Calculated properties

## Fe9 Hf1 Y2 (R-3m, No. 166)
DFT-r2SCAN results
average Bader charge of Y: 1.42 e
average Bader charge of Hf: 1.51 e
average Bader charge of Fe: -0.48 e

## Cr4 Mn1 Te8 (R-3m, No. 166)
r²SCAN+rVV10 results
magnetic moment on the manganese atom: 4.22 μB

## La2 Rh1 Y1 (Pnma, No. 62)
DFT-r2SCAN results
unscreened plasma frequency: 1.94 eV
root-mean-square Fermi velocity: 2.25 ×10⁵ m/s
product of resistivity and mean free path: 31.3 ×10⁻¹⁶ Ω m²
plasma frequency along the direction where it is lowest: 1.82 eV
max. plasma freq.: 2.10 eV
product of resistivity and electron mean free path along the most favourable axis: 27.8 ×10⁻¹⁶ Ω m²

## Ag1 Cl4 Cu2 K1 (I222, No. 23)
r²SCAN+rVV10 results
Cl NQCC (absolute value): 15.4 MHz
highest-frequency Cl NQR line: 8.67 MHz

## Co1 Mg1 O7 P2 (P-1, No. 2)
r²SCAN+U results
hydrostatic pressure coefficient of the energy gap: 7.3 meV/GPa
calculated band gap volume deformation potential: -0.82 eV
calculated dE_g^dir/d ln V: -0.78 eV
volume scaling exponent of the magnetic moment: 0.01
bulk modulus −V(∂P/∂V): 112 GPa

## Cu4 Mg1 Zn1 (F-43m, No. 216)
DFT-r2SCAN results
real part of the dielectric constant at a wavelength of 633 nm: -16
imaginary part of the dielectric function at 633 nm: 7.5

## Sr5Mg4Ga (P4/mmm)
DFT-r2SCAN results
reflectivity at 450 nm: 57 %
reflectivity at 550 nm: 63 %
reflectivity at 633 nm: 54 %
reflectivity at 650 nm: 54 %

## In2 Mg1 Sr3 (Cmmm, No. 65)
DFT-r2SCAN results
reflectivity at 450 nm: 61 %
reflectivity at 550 nm: 60 %
reflectivity at 633 nm: 60 %
reflectivity at 650 nm: 59 %